Task: estimate the r2SCAN+rVV10 result for amorphous Ge25Sb25Se50 (remark: a learned potential made the glass).
Answer: site-averaged Ge Born charge 2.19 e, site-averaged Sb Born charge 1.97 e and site-averaged Se Born charge -2.13 e

Task: estimate the r2SCAN+rVV10 result for amorphous HfO$_{2}$-TiO$_{2}$ (molar ratio 72:28) (remark: a learned potential made the glass).
Answer: site-averaged Hf Born charge 5.14 e, site-averaged O Born charge -2.51 e and site-averaged Ti Born charge 4.73 e

Task: estimate the r2SCAN+rVV10 result for amorphous Ge2As3Se5 (remark: a learned potential made the glass).
Answer: site-averaged As Born charge 0.74 e, site-averaged Ge Born charge 2.24 e and site-averaged Se Born charge -1.33 e

Q: What does r2SCAN+rVV10 give for Si0.7Al0.3O1.084N0.51 glass (remark: a learned potential made the glass)?
A: The site-averaged Al Born charge is 2.73 e, the site-averaged N Born charge is -2.15 e, the site-averaged O Born charge is -1.83 e and the site-averaged Si Born charge is 3.22 e.